Relaxed structures from a DFT study of the etch step (*N)2SiF2 + HF(g) + HF(g) → (*N)SiF3 + *NH + HF(g) (HF breaking the Si-N back bond, with a second HF as the proton's relay; once the site has reacted with 1 HF; the site also has a dative bond to *NH2) on β-Si3N4(0001) with 6.0 NH2 and 6.0 NH per nm²

They can include metastable forms and reference structures, such as a clean host or a free molecule. Learned potentials proposed many of the starting structures, and made any amorphous part.

A slab (F3H45N68Si45), relaxed in r2SCAN+rVV10 with the first 60 atoms held:
161
Lattice="13.1581 0 0 -6.5791 11.3953 0 0 0 25" pbc="T T F"
H 10.907 0.976 6
H 6.859 1.361 6
H 1.971 1.461 6
H 4.328 4.775 6
H 0.28 5.159 6
H 8.55 5.26 6
H -2.251 8.573 6
H 6.859 8.958 6
H 1.971 9.058 6
H 4.546 1.866 6.36
H -0.657 2.727 6.36
H 9.269 3.005 6.359
H -2.033 5.664 6.36
H 5.922 6.525 6.36
H 2.689 6.803 6.359
H 4.546 9.463 6.36
H -0.657 10.323 6.36
H -3.89 10.602 6.359
N 8.772 0 7.197
Si 10.487 0.212 7.197
Si 7.731 1.379 7.197
Si 1.52 2.207 7.197
N -0.203 2.392 7.197
N 4.609 2.426 7.197
N 8.752 2.779 7.197
N 2.193 3.798 7.197
Si 3.908 4.011 7.197
Si 1.152 5.177 7.197
Si 8.099 6.006 7.197
N -1.97 6.225 7.197
N 6.376 6.191 7.197
N 2.173 6.577 7.197
N -4.386 7.597 7.197
Si -2.672 7.809 7.197
Si 7.731 8.975 7.197
Si 1.52 9.804 7.197
N -0.203 9.989 7.197
N 4.609 10.023 7.197
N -4.406 10.375 7.197
N 4.386 0 8.649
N 10.985 1.02 8.649
N 1.97 1.372 8.649
N 6.783 1.406 8.649
Si 5.059 1.591 8.649
Si -1.152 2.42 8.649
Si 9.251 3.586 8.649
N -2.193 3.799 8.649
N 4.406 4.818 8.649
N 0.203 5.205 8.649
N 8.549 5.171 8.649
Si -1.52 5.389 8.649
Si 5.427 6.218 8.649
Si 2.672 7.384 8.649
N 4.386 7.597 8.649
N -2.173 8.617 8.649
N 1.97 8.969 8.649
N 6.782 9.003 8.649
Si 5.059 9.188 8.649
Si -1.152 10.017 8.649
Si -3.908 11.183 8.649
N 8.79 0.004 10.14
Si 10.511 0.204 10.115
Si 7.744 1.386 10.098
Si 1.506 2.205 10.114
N -0.224 2.412 10.119
N 4.607 2.416 10.087
N 8.761 2.789 10.093
N 2.19 3.785 10.147
Si 3.907 4.004 10.108
Si 1.154 5.182 10.11
Si 8.067 6.002 10.101
N -1.958 6.233 10.077
N 6.341 6.168 10.105
N 2.175 6.585 10.09
N 8.764 7.581 10.116
Si -2.678 7.81 10.097
Si 7.74 8.969 10.095
Si 1.514 9.806 10.103
N -0.209 9.994 10.089
N 4.627 10.014 10.098
N -4.357 10.337 10.083
N 1.821 1.249 11.544
Si 5.094 1.61 11.544
Si -1.21 2.479 11.539
Si 9.216 3.624 11.546
Si -1.513 5.43 11.537
Si 2.672 7.396 11.548
N -2.19 8.624 11.544
N 6.799 9.005 11.546
Si -1.158 10.007 11.548
Si -3.855 11.141 11.545
N 4.414 0.024 11.614
N 11.039 1.009 11.594
N 6.81 1.427 11.551
N 10.927 3.849 11.599
N 4.347 4.796 11.579
N 0.206 5.206 11.563
N 8.499 5.18 11.556
Si 5.391 6.177 11.573
N 4.387 7.59 11.64
N 1.956 8.971 11.554
Si 5.085 9.168 11.551
H 0.907 0.851 11.778
N 4.558 2.466 12.903
N 8.755 2.728 12.924
N -2.038 6.29 12.899
N 2.198 6.507 12.919
N -0.153 10.02 12.928
N 4.573 10.035 12.932
N -4.343 10.284 12.932
Si 10.474 0.193 13.04
Si 7.725 1.368 13.021
Si 3.793 3.985 13.041
Si 1.133 5.187 13.048
Si 8.098 6.016 13.022
N 6.4 6.193 12.953
Si -2.707 7.855 13.03
Si 7.727 8.969 13.018
Si 1.538 9.801 13.019
N -0.372 2.676 13.12
N 8.751 7.6 13.142
N 8.771 0.004 13.173
N 2.078 3.756 13.297
H -0.572 3.642 13.419
H 4.197 1.818 13.592
H -2.353 5.665 13.635
H 2.943 6.469 13.615
H 4.192 9.399 13.631
H -0.51 10.666 13.629
H -1.031 2.158 13.744
H 9.346 2.938 13.718
H 6.045 6.846 13.65
H -4.334 10.881 13.751
F 0.658 0.756 14.028
Si 1.312 2.3 13.973
N 6.732 1.318 14.425
N 4.272 4.891 14.435
N 8.661 5.193 14.438
N 0.086 5.277 14.405
N 6.752 8.931 14.436
N 2.099 8.972 14.422
N 11.003 0.982 14.492
H -0.511 6.076 14.542
N -2.176 8.506 14.528
F 2.706 1.621 14.557
H 6.049 2.047 14.574
H 5.257 5.063 14.575
H 1.795 8.021 14.573
H -1.194 8.748 14.554
H 6.138 9.714 14.604
H 8.159 4.367 14.73
H 11.862 0.664 14.923
H -2.707 9.287 14.887
H 10.306 1.183 15.191
H 8.821 5.808 15.225
H 7.164 1.016 15.285
H 3.816 4.606 15.29
H 0.377 4.832 15.261
H 7.263 8.686 15.273
H 2.084 9.506 15.279
F 0.744 2.787 15.421

A slab (F3H45N68Si45), relaxed in r2SCAN+rVV10 with the first 60 atoms held:
161
Lattice="13.1581 0 0 -6.5791 11.3953 0 0 0 25" pbc="T T F"
H 10.907 0.976 6
H 6.859 1.361 6
H 1.971 1.461 6
H 4.328 4.775 6
H 0.28 5.159 6
H 8.55 5.26 6
H -2.251 8.573 6
H 6.859 8.958 6
H 1.971 9.058 6
H 4.546 1.866 6.36
H -0.657 2.727 6.36
H 9.269 3.005 6.359
H -2.033 5.664 6.36
H 5.922 6.525 6.36
H 2.689 6.803 6.359
H 4.546 9.463 6.36
H -0.657 10.323 6.36
H -3.89 10.602 6.359
N 8.772 0 7.197
Si 10.487 0.212 7.197
Si 7.731 1.379 7.197
Si 1.52 2.207 7.197
N -0.203 2.392 7.197
N 4.609 2.426 7.197
N 8.752 2.779 7.197
N 2.193 3.798 7.197
Si 3.908 4.011 7.197
Si 1.152 5.177 7.197
Si 8.099 6.006 7.197
N -1.97 6.225 7.197
N 6.376 6.191 7.197
N 2.173 6.577 7.197
N -4.386 7.597 7.197
Si -2.672 7.809 7.197
Si 7.731 8.975 7.197
Si 1.52 9.804 7.197
N -0.203 9.989 7.197
N 4.609 10.023 7.197
N -4.406 10.375 7.197
N 4.386 0 8.649
N 10.985 1.02 8.649
N 1.97 1.372 8.649
N 6.783 1.406 8.649
Si 5.059 1.591 8.649
Si -1.152 2.42 8.649
Si 9.251 3.586 8.649
N -2.193 3.799 8.649
N 4.406 4.818 8.649
N 0.203 5.205 8.649
N 8.549 5.171 8.649
Si -1.52 5.389 8.649
Si 5.427 6.218 8.649
Si 2.672 7.384 8.649
N 4.386 7.597 8.649
N -2.173 8.617 8.649
N 1.97 8.969 8.649
N 6.782 9.003 8.649
Si 5.059 9.188 8.649
Si -1.152 10.017 8.649
Si -3.908 11.183 8.649
N 8.77 0.004 10.122
Si 10.49 0.197 10.1
Si 7.738 1.394 10.102
Si 1.509 2.215 10.094
N -0.218 2.401 10.092
N 4.636 2.418 10.096
N 8.761 2.796 10.097
Si 3.927 3.997 10.119
Si 1.166 5.189 10.093
Si 8.084 6.006 10.101
N -1.95 6.212 10.099
N 6.356 6.181 10.096
N 2.178 6.597 10.101
N -4.384 7.592 10.127
Si -2.664 7.797 10.104
Si 7.74 8.983 10.102
Si 1.508 9.811 10.098
N -0.214 9.985 10.091
N 4.62 10.009 10.096
N -4.389 10.375 10.093
N 2.202 3.805 10.165
N 2.017 1.348 11.46
Si -1.17 2.406 11.543
N 0.225 5.192 11.549
N 10.975 1.004 11.552
N 6.798 1.423 11.557
Si 5.076 1.57 11.552
Si 9.247 3.606 11.557
N 4.406 4.796 11.591
N 8.549 5.184 11.552
Si -1.502 5.386 11.562
Si 5.416 6.208 11.563
Si 2.663 7.42 11.558
N -2.156 8.593 11.557
N 1.963 8.991 11.554
N 6.806 9.019 11.56
Si 5.086 9.186 11.559
Si -1.146 9.992 11.559
Si -3.892 11.179 11.553
N -2.191 3.801 11.661
N 4.383 7.598 11.657
N -2.173 11.374 11.654
H 2.245 1.977 12.226
N -0.194 2.431 12.942
N 4.528 2.419 12.924
N 8.746 2.734 12.94
N 6.457 6.258 12.909
N -0.143 9.996 12.942
N 4.583 10.061 12.938
Si 10.476 0.224 13.021
Si 7.717 1.369 13.023
H 0.448 1.653 13.039
Si 1.18 5.149 12.97
Si 8.142 6.036 13.006
N -1.983 6.253 12.955
N 2.128 6.567 12.954
Si -2.652 7.835 13.034
Si 7.737 8.983 13.032
Si 1.55 9.813 13.025
N -4.429 10.376 12.963
Si 3.982 4.025 13.098
N 8.771 0.012 13.176
N -4.358 7.621 13.178
N 2.283 3.925 13.464
H 9.482 2.731 13.641
H -2.435 5.641 13.634
H 2.905 6.497 13.613
H 6.1 6.9 13.615
H 4.197 9.43 13.64
H -0.504 10.653 13.632
H 4.181 1.806 13.655
H -3.726 10.396 13.698
H -0.774 2.484 13.767
N 6.721 1.3 14.429
H -0.653 4.555 14.423
N 4.59 4.906 14.441
N 8.692 5.196 14.418
N -2.219 8.732 14.44
N 6.738 8.875 14.437
N 2.136 9.009 14.436
N 10.905 1.071 14.479
N 0.284 4.929 14.506
H 5.58 5.086 14.494
H 6.058 2.04 14.605
H 8.343 4.259 14.561
H 1.842 8.065 14.624
H -1.241 8.905 14.616
H 6.1 9.639 14.605
H 11.843 0.998 14.848
Si 1.727 3.565 15.069
H 0.225 5.757 15.089
H 10.25 0.896 15.229
H 7.178 1.007 15.28
H 4.194 4.701 15.347
H 8.633 5.739 15.269
H -2.705 8.461 15.283
H 7.246 8.646 15.28
H 2.154 9.57 15.276
F 2.894 2.462 15.415
F 0.533 2.612 15.581
F 2.14 4.603 16.233

A slab (F4H46N68Si45), relaxed in r2SCAN+rVV10 with the first 60 atoms held:
163
Lattice="13.1581 0 0 -6.5791 11.3953 0 0 0 25" pbc="T T F"
H 10.907 0.976 6
H 6.859 1.361 6
H 1.971 1.461 6
H 4.328 4.775 6
H 0.28 5.159 6
H 8.55 5.26 6
H -2.251 8.573 6
H 6.859 8.958 6
H 1.971 9.058 6
H 4.546 1.866 6.36
H -0.657 2.727 6.36
H 9.269 3.005 6.359
H -2.033 5.664 6.36
H 5.922 6.525 6.36
H 2.689 6.803 6.359
H 4.546 9.463 6.36
H -0.657 10.323 6.36
H -3.89 10.602 6.359
N 8.772 0 7.197
Si 10.487 0.212 7.197
Si 7.731 1.379 7.197
Si 1.52 2.207 7.197
N -0.203 2.392 7.197
N 4.609 2.426 7.197
N 8.752 2.779 7.197
N 2.193 3.798 7.197
Si 3.908 4.011 7.197
Si 1.152 5.177 7.197
Si 8.099 6.006 7.197
N -1.97 6.225 7.197
N 6.376 6.191 7.197
N 2.173 6.577 7.197
N -4.386 7.597 7.197
Si -2.672 7.809 7.197
Si 7.731 8.975 7.197
Si 1.52 9.804 7.197
N -0.203 9.989 7.197
N 4.609 10.023 7.197
N -4.406 10.375 7.197
N 4.386 0 8.649
N 10.985 1.02 8.649
N 1.97 1.372 8.649
N 6.783 1.406 8.649
Si 5.059 1.591 8.649
Si -1.152 2.42 8.649
Si 9.251 3.586 8.649
N -2.193 3.799 8.649
N 4.406 4.818 8.649
N 0.203 5.205 8.649
N 8.549 5.171 8.649
Si -1.52 5.389 8.649
Si 5.427 6.218 8.649
Si 2.672 7.384 8.649
N 4.386 7.597 8.649
N -2.173 8.617 8.649
N 1.97 8.969 8.649
N 6.782 9.003 8.649
Si 5.059 9.188 8.649
Si -1.152 10.017 8.649
Si -3.908 11.183 8.649
Si 10.492 0.193 10.093
Si 7.745 1.371 10.093
Si 1.515 2.192 10.143
N -0.216 2.396 10.083
N 4.63 2.422 10.095
N 8.769 2.777 10.093
N 2.197 3.786 10.119
Si 3.911 4.002 10.103
Si 1.165 5.169 10.096
Si 8.087 6.012 10.1
N -1.95 6.219 10.096
N 6.362 6.2 10.098
N 2.172 6.586 10.091
N -4.384 7.603 10.124
Si -2.661 7.803 10.107
Si 7.745 8.995 10.09
Si 1.498 9.796 10.102
N -0.224 9.988 10.099
N 4.622 10.008 10.099
N -4.4 10.4 10.105
N 2.202 11.381 10.115
N 6.818 1.364 11.539
Si -1.194 2.419 11.487
Si 9.243 3.605 11.542
N 4.378 4.834 11.543
N 8.545 5.179 11.545
N 6.784 8.998 11.548
N 10.997 0.992 11.559
N 1.903 1.38 11.619
Si 5.108 1.605 11.552
N -2.195 3.808 11.622
N 0.228 5.16 11.555
Si -1.486 5.391 11.551
Si 5.409 6.208 11.556
Si 2.651 7.383 11.558
N -2.173 8.603 11.563
N 1.942 8.962 11.556
Si 5.063 9.172 11.553
Si -1.179 10.019 11.562
Si -3.92 11.233 11.577
N 4.386 0.025 11.651
N 4.371 7.598 11.654
N -0.199 2.414 12.935
N 4.773 2.562 12.923
N 8.765 2.708 12.914
N 6.426 6.198 12.923
N -1.989 6.252 12.936
N 2.156 6.507 12.942
Si 7.785 8.917 12.94
N -4.424 10.303 12.926
Si 10.447 0.205 13.009
Si 7.726 1.357 13.015
Si 3.937 4.04 13.027
Si 1.182 5.107 13.014
Si 8.112 5.979 13.023
Si -2.663 7.822 13.037
Si 1.506 9.787 13.015
N -0.183 9.99 12.953
N 4.566 10.024 12.975
N 8.783 7.564 13.148
N 2.178 11.373 13.136
N 2.234 3.749 13.166
Si 1.647 2.123 13.275
H -0.385 3.284 13.466
H -0.681 1.738 13.574
H 2.919 6.465 13.621
H 4.002 9.395 13.56
H 4.511 1.94 13.679
H -2.333 5.617 13.651
H -3.762 10.388 13.691
H -0.547 10.618 13.666
H 9.067 3.167 13.765
H 6.005 6.513 13.794
F 2.857 1.189 13.917
H 5.945 9.66 14.178
N 11.106 0.981 14.412
N 0.15 4.961 14.386
N 8.637 5.138 14.444
N 2.117 8.978 14.412
N 6.776 9.103 14.449
N 6.805 1.311 14.469
N 4.266 4.936 14.458
N -2.297 8.674 14.48
H -0.477 5.71 14.634
H 1.825 8.026 14.579
H 6.224 2.094 14.723
H -1.336 8.85 14.726
H 10.633 1.774 14.821
F 1.021 2.031 14.844
H 7.964 4.462 14.787
H 5.169 5.204 14.819
H 6.474 8.193 14.938
H 11.472 0.391 15.145
H 7.327 9.621 15.131
H 0.542 4.493 15.192
H 3.629 4.75 15.219
H 8.799 5.801 15.201
H 7.289 0.934 15.271
H -2.848 8.382 15.281
H 2.115 9.52 15.265
F 6.287 6.925 15.679
H 7.505 7.131 16.171
F 8.462 7.366 16.419

A slab (F2H44N68Si45), relaxed in r2SCAN+rVV10 with the first 60 atoms held:
159
Lattice="13.1581 0 0 -6.5791 11.3953 0 0 0 25" pbc="T T F"
H 10.907 0.976 6
H 6.859 1.361 6
H 1.971 1.461 6
H 4.328 4.775 6
H 0.28 5.159 6
H 8.55 5.26 6
H -2.251 8.573 6
H 6.859 8.958 6
H 1.971 9.058 6
H 4.546 1.866 6.36
H -0.657 2.727 6.36
H 9.269 3.005 6.359
H -2.033 5.664 6.36
H 5.922 6.525 6.36
H 2.689 6.803 6.359
H 4.546 9.463 6.36
H -0.657 10.323 6.36
H -3.89 10.602 6.359
N 8.772 0 7.197
Si 10.487 0.212 7.197
Si 7.731 1.379 7.197
Si 1.52 2.207 7.197
N -0.203 2.392 7.197
N 4.609 2.426 7.197
N 8.752 2.779 7.197
N 2.193 3.798 7.197
Si 3.908 4.011 7.197
Si 1.152 5.177 7.197
Si 8.099 6.006 7.197
N -1.97 6.225 7.197
N 6.376 6.191 7.197
N 2.173 6.577 7.197
N -4.386 7.597 7.197
Si -2.672 7.809 7.197
Si 7.731 8.975 7.197
Si 1.52 9.804 7.197
N -0.203 9.989 7.197
N 4.609 10.023 7.197
N -4.406 10.375 7.197
N 4.386 0 8.649
N 10.985 1.02 8.649
N 1.97 1.372 8.649
N 6.783 1.406 8.649
Si 5.059 1.591 8.649
Si -1.152 2.42 8.649
Si 9.251 3.586 8.649
N -2.193 3.799 8.649
N 4.406 4.818 8.649
N 0.203 5.205 8.649
N 8.549 5.171 8.649
Si -1.52 5.389 8.649
Si 5.427 6.218 8.649
Si 2.672 7.384 8.649
N 4.386 7.597 8.649
N -2.173 8.617 8.649
N 1.97 8.969 8.649
N 6.782 9.003 8.649
Si 5.059 9.188 8.649
Si -1.152 10.017 8.649
Si -3.908 11.183 8.649
Si 10.494 0.19 10.094
Si 7.744 1.373 10.093
Si 1.515 2.191 10.145
N -0.217 2.4 10.084
N 4.628 2.421 10.093
N 8.764 2.781 10.094
N 2.195 3.787 10.122
Si 3.91 4.001 10.098
Si 1.165 5.172 10.096
Si 8.085 6.015 10.097
N -1.95 6.22 10.095
N 6.361 6.192 10.092
N 2.172 6.587 10.093
N -4.383 7.601 10.126
Si -2.664 7.804 10.104
Si 7.742 8.995 10.103
Si 1.499 9.797 10.102
N -0.224 9.99 10.099
N 4.623 10.008 10.098
N -4.401 10.401 10.107
N 2.201 11.383 10.119
N 6.814 1.376 11.542
Si -1.201 2.421 11.483
Si 9.238 3.609 11.541
N 4.382 4.831 11.536
N 8.533 5.18 11.55
Si 5.41 6.209 11.548
N 10.991 0.998 11.558
N 1.905 1.385 11.626
Si 5.099 1.602 11.551
N -2.201 3.812 11.629
N 0.225 5.166 11.556
Si -1.49 5.396 11.551
Si 2.658 7.389 11.558
N -2.176 8.608 11.558
N 1.944 8.963 11.556
N 6.79 8.984 11.55
Si 5.079 9.173 11.555
Si -1.18 10.022 11.56
Si -3.932 11.224 11.587
N 4.38 0.024 11.657
N 4.377 7.597 11.653
N -0.207 2.424 12.934
N 4.753 2.555 12.923
N 8.749 2.719 12.916
N 6.413 6.195 12.934
N -2.002 6.262 12.93
N 2.16 6.511 12.943
N -0.171 10.004 12.943
N 4.572 10.038 12.946
N -4.456 10.306 12.931
Si 10.457 0.196 13.01
Si 7.722 1.356 13.013
Si 3.925 4.039 13.008
Si 1.18 5.116 13.012
Si 8.106 6.002 13.012
Si -2.683 7.835 13.025
Si 7.715 8.936 13.019
Si 1.52 9.794 13.015
N 2.226 3.754 13.175
N 8.775 7.578 13.182
N 2.183 11.384 13.15
Si 1.632 2.127 13.277
H -0.39 3.301 13.455
H -0.705 1.764 13.574
H -2.358 5.624 13.637
H 2.918 6.472 13.625
H 6.075 6.865 13.625
H 4.125 9.399 13.605
H -0.534 10.639 13.65
H 4.459 1.927 13.662
H -3.868 10.472 13.739
H 9.199 3.06 13.754
F 2.835 1.196 13.942
N 11.106 0.961 14.425
N 0.14 4.977 14.382
N 4.299 4.956 14.429
N 8.618 5.149 14.447
N -2.238 8.692 14.449
N 6.712 8.822 14.426
N 2.104 8.981 14.422
N 6.795 1.309 14.466
H 5.266 5.163 14.626
H -0.49 5.73 14.611
H 1.799 8.033 14.588
H -1.262 8.866 14.633
H 6.038 9.559 14.568
H 6.186 2.076 14.704
H 8.029 4.374 14.724
H 10.597 1.661 14.94
F 1.002 2.061 14.853
H 11.678 0.411 15.047
H 0.531 4.52 15.193
H 8.725 5.776 15.234
H 7.267 0.93 15.274
H 3.805 4.648 15.255
H -2.749 8.464 15.288
H 7.225 8.632 15.277
H 2.104 9.53 15.269

A slab (F4H46N68Si45), relaxed in r2SCAN+rVV10 with the first 60 atoms held:
163
Lattice="13.1581 0 0 -6.5791 11.3953 0 0 0 25" pbc="T T F"
H 10.907 0.976 6
H 6.859 1.361 6
H 1.971 1.461 6
H 4.328 4.775 6
H 0.28 5.159 6
H 8.55 5.26 6
H -2.251 8.573 6
H 6.859 8.958 6
H 1.971 9.058 6
H 4.546 1.866 6.36
H -0.657 2.727 6.36
H 9.269 3.005 6.359
H -2.033 5.664 6.36
H 5.922 6.525 6.36
H 2.689 6.803 6.359
H 4.546 9.463 6.36
H -0.657 10.323 6.36
H -3.89 10.602 6.359
N 8.772 0 7.197
Si 10.487 0.212 7.197
Si 7.731 1.379 7.197
Si 1.52 2.207 7.197
N -0.203 2.392 7.197
N 4.609 2.426 7.197
N 8.752 2.779 7.197
N 2.193 3.798 7.197
Si 3.908 4.011 7.197
Si 1.152 5.177 7.197
Si 8.099 6.006 7.197
N -1.97 6.225 7.197
N 6.376 6.191 7.197
N 2.173 6.577 7.197
N -4.386 7.597 7.197
Si -2.672 7.809 7.197
Si 7.731 8.975 7.197
Si 1.52 9.804 7.197
N -0.203 9.989 7.197
N 4.609 10.023 7.197
N -4.406 10.375 7.197
N 4.386 0 8.649
N 10.985 1.02 8.649
N 1.97 1.372 8.649
N 6.783 1.406 8.649
Si 5.059 1.591 8.649
Si -1.152 2.42 8.649
Si 9.251 3.586 8.649
N -2.193 3.799 8.649
N 4.406 4.818 8.649
N 0.203 5.205 8.649
N 8.549 5.171 8.649
Si -1.52 5.389 8.649
Si 5.427 6.218 8.649
Si 2.672 7.384 8.649
N 4.386 7.597 8.649
N -2.173 8.617 8.649
N 1.97 8.969 8.649
N 6.782 9.003 8.649
Si 5.059 9.188 8.649
Si -1.152 10.017 8.649
Si -3.908 11.183 8.649
Si 10.501 0.189 10.098
Si 7.753 1.37 10.072
Si 1.508 2.19 10.148
N -0.222 2.403 10.089
N 4.624 2.424 10.088
N 8.761 2.784 10.099
N 2.191 3.785 10.125
Si 3.905 4.004 10.099
Si 1.161 5.173 10.099
Si 8.086 6.014 10.098
N -1.946 6.223 10.1
N 6.362 6.188 10.093
N 2.173 6.584 10.092
N -4.38 7.599 10.113
Si -2.663 7.807 10.105
Si 7.742 8.987 10.099
Si 1.509 9.795 10.101
N -0.217 9.998 10.102
N 4.625 10.006 10.097
N -4.402 10.396 10.109
N 2.207 11.384 10.112
N 6.803 1.35 11.511
Si 5.087 1.6 11.537
Si -1.212 2.425 11.49
N 4.383 4.821 11.541
N 8.533 5.184 11.548
N 1.974 8.966 11.547
N 6.79 8.972 11.54
N 4.371 0.028 11.638
N 10.994 0.995 11.563
N 1.894 1.38 11.633
Si 9.224 3.615 11.556
N 10.945 3.816 11.638
N 0.224 5.168 11.563
Si -1.492 5.399 11.56
Si 5.417 6.198 11.554
Si 2.669 7.384 11.556
N -2.181 8.622 11.561
Si 5.082 9.163 11.55
Si -1.174 10.034 11.56
Si -3.937 11.219 11.585
N 4.385 7.585 11.651
Si 7.766 1.319 12.919
N -0.225 2.445 12.942
N 4.756 2.535 12.928
N 8.701 2.727 12.931
N 6.414 6.162 12.94
N 2.169 6.506 12.942
N -0.164 10.026 12.948
N 4.602 10.032 12.943
N -4.455 10.299 12.936
Si 10.487 0.186 13.03
Si 3.932 4.034 13.019
Si 1.187 5.114 13.019
Si 8.108 5.995 13.024
N -1.992 6.268 12.952
Si -2.703 7.827 13.012
Si 7.7 8.93 13.015
Si 1.524 9.776 13.014
N 8.762 7.585 13.122
N 2.199 11.366 13.117
N 2.228 3.744 13.18
Si 1.61 2.126 13.276
H -0.381 3.344 13.438
H -0.76 1.838 13.608
H 4.359 1.908 13.621
H -2.432 5.624 13.61
H 2.922 6.482 13.631
H 4.202 9.397 13.632
H 6.036 6.762 13.669
H -0.714 9.664 13.735
H 9.189 2.968 13.787
H -4.139 10.702 13.806
F 2.839 1.191 13.944
N 11.051 0.983 14.447
N 4.315 4.922 14.449
N 0.155 4.965 14.385
N 8.703 5.214 14.439
N 6.741 8.83 14.44
N 2.069 8.983 14.434
N 6.823 1.339 14.469
H 6.212 2.153 14.539
N -2.137 8.615 14.462
H 6.272 0.488 14.568
H -0.562 5.641 14.582
H 1.794 8.031 14.619
H 5.287 5.012 14.709
H 6.089 9.564 14.663
F 0.988 1.998 14.84
H 8.148 4.484 14.876
H 11.735 0.497 15.011
H -2.825 9.088 15.029
H 10.364 1.429 15.058
H -1.546 8.048 15.055
H 7.586 1.422 15.222
H 0.505 4.484 15.2
H 3.773 4.624 15.25
H 8.929 5.881 15.167
H 7.203 8.474 15.264
H 2.115 9.543 15.273
F 8.774 1.944 15.97
H 7.93 2.917 16.268
F 7.18 3.605 16.3

A slab (F4H46N68Si45), relaxed in r2SCAN+rVV10 with the first 60 atoms held:
163
Lattice="13.1581 0 0 -6.5791 11.3953 0 0 0 25" pbc="T T F"
H 10.907 0.976 6
H 6.859 1.361 6
H 1.971 1.461 6
H 4.328 4.775 6
H 0.28 5.159 6
H 8.55 5.26 6
H -2.251 8.573 6
H 6.859 8.958 6
H 1.971 9.058 6
H 4.546 1.866 6.36
H -0.657 2.727 6.36
H 9.269 3.005 6.359
H -2.033 5.664 6.36
H 5.922 6.525 6.36
H 2.689 6.803 6.359
H 4.546 9.463 6.36
H -0.657 10.323 6.36
H -3.89 10.602 6.359
N 8.772 0 7.197
Si 10.487 0.212 7.197
Si 7.731 1.379 7.197
Si 1.52 2.207 7.197
N -0.203 2.392 7.197
N 4.609 2.426 7.197
N 8.752 2.779 7.197
N 2.193 3.798 7.197
Si 3.908 4.011 7.197
Si 1.152 5.177 7.197
Si 8.099 6.006 7.197
N -1.97 6.225 7.197
N 6.376 6.191 7.197
N 2.173 6.577 7.197
N -4.386 7.597 7.197
Si -2.672 7.809 7.197
Si 7.731 8.975 7.197
Si 1.52 9.804 7.197
N -0.203 9.989 7.197
N 4.609 10.023 7.197
N -4.406 10.375 7.197
N 4.386 0 8.649
N 10.985 1.02 8.649
N 1.97 1.372 8.649
N 6.783 1.406 8.649
Si 5.059 1.591 8.649
Si -1.152 2.42 8.649
Si 9.251 3.586 8.649
N -2.193 3.799 8.649
N 4.406 4.818 8.649
N 0.203 5.205 8.649
N 8.549 5.171 8.649
Si -1.52 5.389 8.649
Si 5.427 6.218 8.649
Si 2.672 7.384 8.649
N 4.386 7.597 8.649
N -2.173 8.617 8.649
N 1.97 8.969 8.649
N 6.782 9.003 8.649
Si 5.059 9.188 8.649
Si -1.152 10.017 8.649
Si -3.908 11.183 8.649
Si 10.486 0.186 10.092
Si 7.74 1.383 10.099
Si 1.523 2.195 10.135
N -0.208 2.393 10.084
N 4.624 2.416 10.097
N 8.765 2.783 10.093
N 2.198 3.792 10.119
Si 3.916 4 10.098
Si 1.168 5.173 10.087
Si 8.091 6.012 10.105
N -1.951 6.219 10.092
N 6.365 6.189 10.089
N 2.17 6.59 10.097
N -4.381 7.602 10.118
Si -2.664 7.806 10.108
Si 7.742 8.992 10.103
Si 1.493 9.801 10.102
N -0.229 9.993 10.102
N 4.62 10.006 10.097
N -4.406 10.407 10.11
N 2.192 11.386 10.12
Si -1.199 2.397 11.478
Si 9.245 3.608 11.545
N 4.389 4.826 11.538
Si -1.509 5.382 11.538
Si 5.42 6.209 11.547
Si 2.671 7.409 11.548
N 6.793 8.981 11.547
N 10.988 0.986 11.553
N 1.922 1.409 11.623
N 6.812 1.404 11.555
Si 5.092 1.596 11.558
N -2.184 3.792 11.597
N 0.219 5.165 11.557
N 8.543 5.178 11.554
N 4.383 7.596 11.643
N -2.166 8.592 11.568
N 1.937 8.968 11.557
Si 5.084 9.176 11.558
Si -1.184 10.012 11.568
Si -3.938 11.227 11.588
N 4.375 0.018 11.667
N 4.674 2.525 12.931
N 8.794 2.708 12.921
N -1.988 6.236 12.926
N 6.412 6.183 12.93
N 2.177 6.545 12.948
N 4.56 10.031 12.944
N -4.467 10.306 12.927
Si 10.461 0.197 13.015
Si 7.741 1.37 13.021
N -0.207 2.334 12.956
Si 3.933 4.054 13.017
Si 1.204 5.164 12.958
Si 8.103 5.987 13.047
Si -2.678 7.804 13.041
Si 7.719 8.917 13.019
Si 1.523 9.8 13.021
N -0.171 10.02 12.951
Si 1.605 2.198 13.23
N 2.21 3.805 13.151
N 8.783 7.567 13.15
N 2.184 11.385 13.155
H -0.623 1.521 13.508
H -0.615 3.051 13.586
H 2.956 6.464 13.607
H 6.062 6.828 13.637
H 4.141 9.387 13.615
H -0.493 10.719 13.621
H 4.41 1.904 13.686
H 9.355 2.962 13.727
H -2.204 5.579 13.676
H -3.951 10.536 13.764
F 2.635 1.208 14.022
N 11.172 0.957 14.396
N 4.283 4.957 14.437
N 6.734 8.807 14.427
N 2.11 8.996 14.431
N 6.779 1.321 14.455
N 8.403 5.191 14.534
N 0.21 5.299 14.487
H -0.187 6.237 14.542
N -2.181 8.538 14.501
F -1.833 3.868 14.648
H 7.941 4.298 14.637
H -0.666 4.626 14.617
H 1.841 8.042 14.605
H -1.314 9.044 14.574
H 10.981 1.904 14.718
H 6.188 2.112 14.664
H 5.242 5.17 14.665
H 6.111 9.564 14.656
F 0.985 2.417 14.946
H 9.338 5.109 14.914
H 11.392 0.356 15.176
H 7.179 8.416 15.244
H -2.852 8.774 15.211
H 7.288 1.028 15.278
H 3.744 4.687 15.252
H 0.834 5.133 15.286
H 2.085 9.549 15.277
H 1.658 3.317 15.817
F 2.027 4.064 16.333
